Calculated properties

1. monoclinic HfO2 [P21/c], La on Hf's site next to Nb on Hf's site, charge -1, spin 1/2, about C1 symmetry, nucleus: La with 7 O at 2.25 to 2.44 Å, part of the defect, 3.34 Å from the atom with the most spin: HSE (remark: hardly checked against measurements for such a metal; the isotropic part lacks core polarization) ¹³⁹La A-tensor principal component (smallest in magnitude) 1.34 MHz, principal ¹³⁹La hyperfine coupling of second-largest magnitude 1.63 MHz, principal ¹³⁹La hyperfine coupling of largest magnitude 3.05 MHz
2. H-terminated Si₀.₅Ge₀.₅(100)-(2×1) (one H per dimer atom), Al atom (in AlCl2; bonded to 2 Cl, and to Si of the surface) of the adsorbed product of the step Si-H* + AlCl3 → Si-AlCl2* + HCl, surface coverage 0.82 nm⁻²: PBEsol ΔSCF on r2SCAN+rVV10 geometries (remark: its lab check passed, but had no case like this; one random arrangement of the alloy; its calibration, in a metal, may not carry over; the product may have lower forms) Al 2p3/2 core-level binding energy (CLBE, from the surface's pre-adsorption vacuum level, aligned to one measured peak) 79.10 eV
3. single tantalum adatom at the B-type step edge, with its triangular microfacet, on hafnium (0001): RPBE (remark: the same calculation in r2SCAN+rVV10 missed its lab check on metal adatoms; the adatom is metastable, as it's lower once it enters or rearranges the surface) adsorption energy at the step foot, relative to the free atom (negative = bound) -6.335 eV
4. W replacing Al at the coincidence heterointerface of RuAl(110) and the Si-terminated (111) face of 3C-SiC, 1 solute per 1.64 nm², 13:20 surface unit cell match, twist angle 16.1°, SiC strain 0.8% and -1.3%: RPBE (remark: the same calculation in r2SCAN missed its lab check; an idealized interface, with no sites tried inside the SiC) change in Griffith work of interfacial separation per solute atom (Rice-Wang, negative if embrittling), solute on the RuAl fracture surface -0.17 eV
5. a-Nb₂O₅, reaction Nb-O + H2 → Nb-H + H-O of one molecule with one Nb-O bond, at a typical Nb–O–Nb linkage of 145°, breaking bond 1.86 Å, target Nb bonded to 6 O, leaving O to 2 Nb: r2SCAN on r2SCAN+rVV10 geometries (remark: barely checked against measurements; a learned potential made the glass; other bonds change too; probably about 0.2 eV too low, to judge by coupled cluster on molecules; the search is unsure in glasses with a metal; reducing the cations instead may be far more favourable; the attacked bond doesn't fully break) energy of the activated complex relative to the free gas and the bare glass 1.72 eV, barrier height from the molecule's lowest-energy configuration adjacent to the bond 1.52 eV
6. hydroxylated α-Al₂O₃(0001) surface with 15.3 nm⁻² of bridging OH, reaction O-H* + O-Ga(OH)2* → (O)2Ga(OH)* + H2O (condensation; following O-H* + GaMe3 → O-GaMe2* + CH4 and then O-GaMe2* + H2O → O-GaMe(OH)* + CH4 and then O-GaMe(OH)* + H2O → O-Ga(OH)2* + CH4; the grafted Ga is bonded to one O and one OH of the surface), slab area 1.37 nm² per cell: r2SCAN+rVV10 zero-point correction to the activation barrier -0.08 eV, ZPE change from reactants to separated products -0.10 eV
7. wurtzite AlN [P63mc], Ge on Al's site next to a vacancy of N, net spin 0 μB at charge +2 and 1 μB at charge +1: HSE06 + one-dimensional multiphonon theory (remark: from an extrapolated curve; other routes probably dominate; such values missed their lab check badly, and real capture can be far faster) electron capture cross section by direct multiphonon emission at 300 K for the defect in charge state +2 1.2e-19 cm², electron capture cross section by direct multiphonon emission at 150 K for the defect in charge state +2 3.4e-20 cm², electron capture cross section by direct multiphonon emission at 450 K for the defect in charge state +2 5.5e-19 cm², Cn (300 K, direct multiphonon capture, defect charge q = +2 before capture) 2.6e-12 cm³/s, thermal activation energy of σn near 300 K, electron capture at q = +2 0.08 eV
8. hafnium orthosilicate [I4₁/amd], Ti–F defect pair (Ti_Hf–F_O), charge -1, spin 1, about Cs symmetry, nucleus: Si with 4 O at 1.60 to 1.63 Å, 3.51 Å from the atom with the most spin: DD-PBE0 on HSE06 geometries (remark: the isotropic part lacks core polarization) A_iso(²⁹Si) -3.30 MHz, axial spin-dipolar term b of the ²⁹Si A-tensor (A∥ = a_iso + 2b) -0.37 MHz
9. Te-site-doped ZnTe (F-43m) with 5.6×10²⁰ I atoms per cm³ (3.12% of that sublattice), periodically repeated neutral impurity, at the pure host's r2SCAN+rVV10 lattice constants, SOC not included: HSE06 on r2SCAN geometries (remark: this method missed its lab check) Burstein–Moss shift of the undoped host at the same electron concentration in the rigid-band approximation 0.685 eV, electron effective mass from the plasma frequency (undoped host, rigid bands, same n) 0.246 m_e, unscreened plasma energy of the undoped host in the rigid-band approximation at the same electron concentration 1.76 eV
10. 4H-silicon carbide, F–Sc defect pair (Fᵢ–Sc_Si), 4H polytype, charge -1, spin 1/2, on the quasi-cubic site of Si, about C1 symmetry, nucleus: Si with 1 F at 1.88 Å and 4 C at 1.89 to 1.97 Å, 1.92 Å from the atom with the most spin: PBEsol on HSE06 geometries (remark: this charge is never the stable one; the isotropic part lacks core polarization) A_iso(²⁹Si) 17.6 MHz, axial spin-dipolar term b of the ²⁹Si A-tensor (A∥ = a_iso + 2b) -0.40 MHz
11. a-In-Zn-O (cation ratio In:Zn = 2:1), O atom (neighbours In at 2.09 Å (which has 5 O), In at 2.15 Å (6 O), In at 2.18 Å (5 O), In at 2.31 Å (6 O); 2.48 Å from the defect) at an O vacancy (charge +2; the missing O was bonded to 4 In; nearest metals In at 2.1 Å, In at 2.3 Å, In at 2.5 Å, In at 2.6 Å and In at 3.3 Å): LAK on r2SCAN geometries (remark: such values missed their lab check; a learned potential made the glass) ¹⁷O NMR quadrupolar coupling parameter C_Q 2.55 MHz, quadrupole asymmetry parameter η 0.82
12. single In vacancy near where Al₂O₃ meets the As-terminated (001) face of In₀.₅Ga₀.₅As, 8.4 Å from interface 2 on the In₀.₅Ga₀.₅As side, lower As-terminated In₀.₅Ga₀.₅As (001) abutting Al₂O₃, 4×As coordination: HSE (remark: one site in one model; one charge is only metastable; the defect moves or rebonds away from this site; not converged with the cell's size; this method missed its lab check; includes rebonding) defect level above the In₀.₅Ga₀.₅As VBM for a change of charge from +2 to +1 with atoms frozen in the initial-state geometry 0.42 eV, E_relax after vertical transition (+2 → +1) 0.58 eV, configuration coordinate displacement ΔQ for the +2/+1 transition 12.2 amu^½ Å
13. CdTe (F-43m) with Li on 6.25% of the Cd sites (9.0×10²⁰ cm⁻³), periodic array of neutral dopants, at the undoped r2SCAN+rVV10 lattice, no spin-orbit coupling: LAK on r2SCAN geometries (remark: the same calculation in HSE06 missed its lab check) blue shift of the absorption edge 0.488 eV, hole optical mass 0.677 m_e, ħω_p 1.36 eV
14. clean GaN(101̄0) surface, ordered monolayer of the carboxylic acid C3H6O2 (R-COOH → RCOO* + H*, R = ethyl, H* on a surface anion), coverage 2.43 molecules nm⁻², 2 per surface cell: BEEF-vdW on rev-vdW-DF2 geometries (remark: this kind of calculation missed its lab check; such changes were mostly too negative) surface-dipole contribution to the work function change on coating (vacuum-level step, no band bending) -1.28 eV
15. oxygen interstitial (O_i) in a-In-Ga-Zn-O with In:Ga:Zn = 1:3:6, where at net charge 0 the defect is a peroxide dumbbell, its two O ends bound to Zn at 1.92/1.95/2.24 Å and 1.98/2.10 Å respectively: DD-PBE0 (remark: a learned potential made the glass; not checked against measurements, and a related check on crystals missed; a single hole may be bound too weakly; one site in one model; includes a lasting rearrangement of the glass) correlation energy U 0.08 eV
16. gaseous Zn(dmp)2, name: bis(3-dimethylaminopropyl)zinc: G0W0@ωB97X-D3(BJ)//ωB97X-D3(BJ) (remark: not checked against measurements) electron binding energy of occupied level 8, numbered downward from the highest with degenerate levels taken together 12.6 eV, electron binding energy of occupied level 9, numbered downward from the highest with degenerate levels taken together 13.3 eV, electron binding energy of occupied level 10, numbered downward from the highest with degenerate levels taken together 13.8 eV, electron binding energy of occupied level 11, numbered downward from the highest with degenerate levels taken together 13.9 eV, electron binding energy of occupied level 12, numbered downward from the highest with degenerate levels taken together 14.1 eV, electron binding energy of occupied level 13, numbered downward from the highest with degenerate levels taken together 14.2 eV
17. hydroxylated wurtzite ZnO(0001), with 5.6 bridging OH per nm², ordered monolayer of the aminosilane C10H17NSi (O-H* + R-SiMe2(NMe2) → O-SiMe2R* + HNMe2, R = phenyl), coverage 2.22 molecules nm⁻², 2 per surface cell: rev-vdW-DF2 (remark: this kind of calculation missed its lab check; the polar slab has an unscreened field; such changes were mostly too negative) surface-dipole contribution to the work function change on coating (vacuum-level step, no band bending) 0.68 eV
18. nitrogen substituted on the oxygen site at the 180° domain wall on (010) in ferroelectric Pca2_1 HfO₂, with the tetragonal pattern kept and the polar layers in register, at -2% biaxial strain across the polar axis, charge -1, defect at (0.25, 0.75, 0.25) of the non-polar parent's cell, 3-fold O site, one defect per 52 Å² of wall: LDA on r2SCAN+rVV10 geometries (remark: not checked against measurements; the wall slides freely from some places; the wall is held partway through a step, so it depends on the defects' spacing; uncorrected for its images' field, which can attract the wall) Eb to the domain wall (positive if attractive) 0.508 eV
19. titanium mononitride [Fm3̄m], interstitial Sn (Snᵢ): optB86b-vdW on r2SCAN geometries (remark: not checked against measurements; it pushes an atom of N off its site) E_sol(Sn) vs. bulk Sn 14.63 eV
20. Hf(NH3)F2 adsorbed on Hf/N-terminated HfN(100): RPBE//rev-vdW-DF2 (remark: the same calculation in rev-vdW-DF2 missed its lab check; some starts fell apart, so it may be short-lived) ΔEf [Hf(s), HF(g), NH₃(g), H₂(g) reference] -4.25 eV
21. hydroxylated monoclinic ZrO₂ (1̄11) with a bridging OH density of 4.5 nm⁻², reaction O-H* + Ti(OiPr)4 → O-Ti(OiPr)3* + iPrOH (first ligand exchange), slab area 1.33 nm² per cell: HSE06-D3(BJ)//r2SCAN+rVV10 (remark: r2SCAN+rVV10 missed its lab check on barriers) E_act (adsorbed reactants → TS) 0.81 eV, transition state energy ETS referenced to the non-interacting reactants -2.88 eV, backward activation energy from the adsorbed product complex 0.10 eV, overall ΔE‡ including the desorption step (greatest rise from any state to any that follows it) 0.81 eV
22. product complex of Mo(N(CH₃)₂)4 + Si₂H₆ → Mo(N(CH₃)₂)3(SiH₃) + SiH₃N(CH₃)₂ (gas-phase silylation), multiplicity: singlet: ωB97M-V//ωB97X-D3(BJ) (ωB97X-V for some structures) (remark: not checked against measurements) enthalpy minus the summed enthalpies of the isolated reactants, all at 298 K -9.5 kJ mol⁻¹
23. gallium(III) arsenide, vacancy–Ga defect pair (V_As–Ga_As), charge 0, spin 1/2, about C1 symmetry, nucleus: As with 4 Ga at 2.45 to 2.47 Å, 4.21 Å from the atom with the most spin: PBEsol on HSE06 geometries (remark: the isotropic part lacks core polarization; in a test radical the isotropic part was over 25% off the all-electron value) Fermi contact hyperfine constant of ⁷⁵As 21.9 MHz, axial hyperfine interaction parameter b for ⁷⁵As (where A∥ = a + 2b) 7.43 MHz
24. a-InGaZnO₄ (cooling rate 3 K/ps), In atom (bonded to 6 O at 2.07 to 2.23 Å), defect-free, melt-quenched sample 6: r2SCAN with semicore states (remark: such values missed their lab check, which had only other elements; a learned potential made the glass) nuclear quadrupole interaction constant C_Q(¹¹⁵In) 127 MHz